| Crystal | Space group | System | Theory | Remark | Result |
|---|---|---|---|---|---|
| Janus monolayer of SnS-type SnSiTe2 with the SiTe half above and the SnTe half below | - | with no polar displacement, on its own relaxed lattice | DFT (LDA) | not checked against measurements | total energy minus that of the polar form 46.65 meV per 4-atom cell |
| amorphous Ga2O3 | - | O atom (bonded to 3 Ga; 2.64 Å from the defect) at an O vacancy (charge +2; the missing O was bonded to 3 Ga; nearest metals Ga at 1.6 Å, Ga at 2.5 Å, Ga at 2.7 Å, Ga at 3.2 Å and Ga at 3.3 Å) | DFT-r2SCAN | such values missed their lab check; a learned potential made the glass | C_Q(¹⁷O) 6.63 MHz; electric field gradient asymmetry parameter 0.08 |
| gaseous Ti(SiMe3)(OMe)3⁻ | - | doublet, anion of: trimethoxo(trimethylsilyl)titanium | ωB97X-D3(BJ) | - | ZPE 6.355 eV |
| ZrC | Fm-3m | interstitial Ir | RPBE on r2SCAN geometries | not checked against measurements; it pushes an atom of C off its site | dissolution energy of Ir, referenced to bulk Ir 6.72 eV |
| aminated monoclinic HfO2(001), with 3.8 bridging NH2 and 3.8 bridging OH per nm² | - | surface Hf atom (bonded to 5 O and N, and to O of the adsorbate; 1.2 Å below the adsorbate-free surface's top heavy atom; one of 2 alike) beside reacted HCOOH (split into CHO2 (on Hf) and H (on N)), coverage 0.95 per nm² | HSE06 ΔSCF on r2SCAN+rVV10 geometries | its lab check passed, but had no case like this; the surface is metastable, as it has a lower form; other products may be lower; less sure for a transition metal in a compound | ΔEB(Hf 4f7/2) relative to the substrate line -0.01 eV |
| interstitial nitrogen just below the Co/Si-terminated (100) surface of CoSi | - | N in its lowest-energy position at 2.15–4.3 Å depth, 1.3 atoms nm⁻² | BEEF-vdW on rescaled rev-vdW-DF2 geometries | the same calculation in rev-vdW-DF2 missed its lab check on pure metals | relative energy (on-surface nitrogen taken as zero) 2.42 eV |
| amorphous gallium zinc oxide with an atomic Ga:Zn ratio of 5:1 | - | Ga atom (bonded to 5 O; to 4 O without the defect; 1.47 Å from the defect) at an O vacancy (charge +2; the missing O was bonded to 3 Ga; nearest metals Ga at 1.5 Å, Ga at 2.0 Å, Ga at 2.8 Å, Ga at 3.0 Å and Ga at 3.4 Å) | LAK on r2SCAN geometries | such values missed their lab check; a learned potential made the glass | nuclear quadrupole coupling constant C_Q of ⁷¹Ga -15.7 MHz |
| gallium nitride (GaN) | - | missing gallium atom complexed with an interstitial fluorine atom, overall spin moment 0 μB when the defect charge is -2, 1 μB when it is -3 | DFT-HSE06 | one charge is never the lowest (negative U) | E(-2/-3) - E_VBM 2.98 eV; E_CBM - E(-2/-3) 0.23 eV |
| low-cristobalite SiO2 (101) facet terminated by single silanols at 4.9/nm² | - | N atom (in a molecule with no bond to the surface; bonded to 2 C and Zr; accepting an H bond from O; one of 3 alike) of intact adsorbed ZrCp(NMe2)3, coverage = 0.61/nm2 | r2SCAN ΔSCF on r2SCAN+rVV10 geometries | not checked against measurements; at best metastable, as a reacted form is lower | N 1s core-level shift (CLS) vs. gas-phase CpZr(NMe2)3 N bonded to 2 C and Zr, mean of 3 alike atoms 0.79 eV; initial-state part of the N 1s shift (relative to N bonded to 2 C and Zr in gaseous ZrCp(NMe2)3, a mean over 3 such atoms) 1.23 eV; final-state (screening) part of the N 1s shift (relative to N bonded to 2 C and Zr in gaseous ZrCp(NMe2)3, a mean over 3 such atoms) -0.44 eV |
| MgO | Fm-3m | interstitial Fe, in the lowest form on its migration path | DFT-PBEsol | a rival form or path lies close; the supercell may bias an open shell's anisotropy; not checked against measurements | P_min (q = 0), lowest principal value of the elastic dipole tensor Pij (P > 0 for expansion) 21.9 eV; median of the three elastic dipole tensor eigenvalues for the defect with charge 0 (positive when the crystal tends to expand) 22.2 eV; largest eigenvalue of the defect force-dipole tensor at charge 0 (positive when the defect expands the lattice) 38.1 eV |
| theta-Al2O3 | C2/m | Mg on Al's site next to Si on Al's site, charge -1, spin 1/2, on the Al site with 4 O at a mean 1.77 Å and the Al site with 6 O at a mean 1.93 Å, about C1 symmetry, nucleus: Si with 4 O at 1.68 to 1.77 Å, part of the defect and with the most spin | PBEsol on HSE06 geometries | this charge is never the stable one | spin density integrated over the atom's Voronoi cell 0.333 electrons |
| InAl3As4 | P-43m | Si on In's site, an ordered alloy | DD-RSH-CAM | this method missed its lab check | E(+1/-1) - E_VBM 2.11 eV; E_CBM - E(+1/-1) 0.15 eV |
| the transition state of the gas-phase protolysis Al(C2H5)3 + CH3C(O)OH → Al(CH3C(O)O)(C2H5)2 + C2H6 | - | singlet path | ωB97X-D3(BJ) | - | length of the forming H–C bond 1.50 Å; Mayer's bond order for the nascent hydrogen-carbon bond 0.33 |
| amorphous gallium zinc oxide with an atomic Ga:Zn ratio of 2:1 | - | Ga atom (bonded to 5 O at 1.85 to 1.97 Å), defect-free, melt-quenched sample 8 | DFT-r2SCAN | such values missed their lab check; a learned potential made the glass | nuclear quadrupole coupling constant C_Q of ⁷¹Ga -11.5 MHz; electric field gradient asymmetry parameter 0.58 |
| splitting of surface-bound Ni(CH2CHCH2)2 into surface-bound Ni(CH2CHCH2)(CH2CHCH) and H on the Al/Ni-terminated (110) face of NiAl already carrying 22.4 adsorbed nickel atoms per square nanometer | - | 0.94 nm² surface supercell | rev-vdW-DF2 | this method missed its lab check on clean surfaces' barriers; the surface itself rearranges; the layer rearranges into a higher form than its reference, and a lower one may exist; an adsorbed state may be short-lived | barrier height from the adsorbed reactant to the transition state 0.91 eV |
| ferroelectric o-phase (Pca21) Hf0.5Zr0.5O2 (001) layer between two grounded O-terminated IrO2 (100) contacts | - | 8 cation planes thick, ordered alloy, rutile IrO2 strained to fit the film, abrupt single-domain model, polarization counted from cubic fluorite, with 1 O added for each outermost cation at its top interface, polarized away from the top interface | RPBE on r2SCAN+rVV10 geometries | not checked against measurements; the film became distorted at an interface | out-of-plane electric field Ez inside the film (negative if antiparallel to P) -10.6 MV/cm |